Computed values

According to r2SCAN meta-GGA, W solute at the Σ5 (210)[001] STGB in bcc Mo (substituting for Mo, 1.13 solute atoms per nm²) (remark: the solute's site lies off the boundary plane) has a shortest W-Mo distance of 2.71 Å, a Bader charge of the W solute of -0.15 e and an expansion normal to the boundary, relative to the clean one of 0.00 Å.